Task: estimate the r2SCAN+rVV10 result for beta-Mo2Bi2O9 (remark: the highest polar mode's).
Answer: zone-centre transverse optical phonon frequency 919 cm-1

Task: estimate the revPBE result for B1 cadmium oxide.
Answer: zone-centre transverse optical phonon frequency 213 cm-1
As measured, it has a zone-centre TO phonon of 32.5 meV.

Q: What does PBE+D3 give for orthorhombic tantalum(V) nitride (remark: the highest polar mode's)?
A: The zone-centre transverse optical phonon frequency is 841 cm-1.

Task: estimate the r2SCAN result for rock-salt RbI (Fm-3m).
Answer: zone-centre transverse optical phonon frequency 74.8 cm-1
Experimentally, it has a zone-centre TO phonon of 75 cm⁻¹ (infrared reflectivity oscillator fit).

Q: What does r2SCAN+D3 give for scheelite-type SrMoO4 (I41/a) (remark: the highest polar mode's)?
A: The zone-centre transverse optical phonon frequency is 814 cm-1.

Task: estimate the r2SCAN result for Al2Mg3Si3O12 (Ia-3d) (remark: the highest polar mode's).
Answer: zone-centre transverse optical phonon frequency 977 cm-1

Task: estimate the r2SCAN+D3 result for corundum-type Mg4Ta2O9 (P-3c1) (remark: the highest polar mode's).
Answer: zone-centre transverse optical phonon frequency 772 cm-1

Task: estimate the HSE06+D3 result for wurtzite beryllium oxide (remark: the highest polar mode's).
Answer: zone-centre transverse optical phonon frequency 768 cm-1
In the lab, it shows a zone-centre TO phonon of 725 cm⁻¹ (wurtzite, single crystal, E1).

Task: estimate the PBE0 result for lithium metagermanate (Li2GeO3) (Cmc21) (remark: the highest polar mode's).
Answer: zone-centre transverse optical phonon frequency 821 cm-1

Task: estimate the r2SCAN+rVV10 result for orthorhombic YFeO3 (Pnma) (remark: the highest polar mode's).
Answer: zone-centre transverse optical phonon frequency 551 cm-1

Q: What does r2SCAN-L give for zinc blende gallium phosphide (F-43m)?
A: The zone-centre transverse optical phonon frequency is 354 cm-1.
In experiments on GaP (F-43m), the zone-centre TO phonon is 366.3 cm⁻¹.

Task: estimate the revPBE result for rock-salt BaSe (Fm-3m).
Answer: zone-centre transverse optical phonon frequency 93.1 cm-1
In experiments on it, the zone-centre TO phonon is 100 cm⁻¹.

Q: What does r2SCAN+D3 give for portlandite calcium hydroxide (remark: the highest polar mode's)?
A: The zone-centre transverse optical phonon frequency is 3805 cm-1.

Q: What does HSE06+D3 give for BN (F-43m)?
A: The zone-centre transverse optical phonon frequency is 1100 cm-1.
In the lab, it shows a zone-centre TO phonon of 1065 cm⁻¹ (zincblende, polycrystal, polished compact, damped oscillator fit, infrared reflectivity).

Q: What does PBEsol, harmonic, on the crystal relaxed again in that give for zinc blende indium arsenide (F-43m)?
A: The zone-centre transverse optical phonon frequency is 209 cm-1.
In the lab, InAs (F-43m) shows a zone-centre TO phonon of 6.57 THz, or 219 cm⁻¹ (cubic).

Q: What does revPBE+D3 give for CsCl-type cesium iodide?
A: The zone-centre transverse optical phonon frequency is 54.3 cm-1.
Experimentally, it has a zone-centre TO phonon of 63.7 cm⁻¹ (table mostly at 300 K).

Task: estimate the BLYP result for scheelite-type strontium tungstate (remark: the highest polar mode's).
Answer: zone-centre transverse optical phonon frequency 767 cm-1

Task: estimate the rVV10 result for rock salt sodium chloride (Fm-3m).
Answer: zone-centre transverse optical phonon frequency 176 cm-1
As measured, NaCl (Fm-3m) has a zone-centre TO phonon of 165 cm⁻¹ (rock salt).

Task: estimate the PBE0 result for sulvanite Cu3VS4 (P-43m) (remark: the highest polar mode's).
Answer: zone-centre transverse optical phonon frequency 465 cm-1

Q: What does BLYP give for B1 lead telluride (remark: negative for an imaginary frequency, so the structure is unstable in this method)?
A: The zone-centre transverse optical phonon frequency is -41.3 cm-1.
In the lab, PbTe (Fm-3m) shows a zone-centre TO phonon of 32 cm⁻¹.

Q: What does r2SCANh give for ceria (CeO2)?
A: The zone-centre transverse optical phonon frequency is 269 cm-1.
Experimentally, it has a zone-centre TO phonon of 275 cm⁻¹ (F1u mode).

Q: What does r2SCAN0 give for beta-manganese sulfide?
A: The zone-centre transverse optical phonon frequency is 283 cm-1.

Task: estimate the rVV10 result for rock salt nickel oxide.
Answer: zone-centre transverse optical phonon frequency 336 cm-1
In experiments on it, the zone-centre TO phonon is 387 cm⁻¹ (298 K, neutron scattering).

Task: estimate the vdW-DF2 result for zinc blende copper(I) bromide.
Answer: zone-centre transverse optical phonon frequency 92.0 cm-1
When CuBr (F-43m) is measured, the zone-centre TO phonon is 16.8 meV, or 136 cm⁻¹ (zincblende, 4 K).